Simulation summary

Compound	Space group	System	Functional	Remark	Result
GaIr7	Fm-3m	substitutional mercury on the gallium site, substituted fraction x = 1/4	optB88-vdW	doubtful	density of states within about 0.4 eV of the Fermi level 0.826 states/eV per atom
Ir2RuSi2Ta	I4mm	-	OFR2	-	volume 13.6 Å³ per atom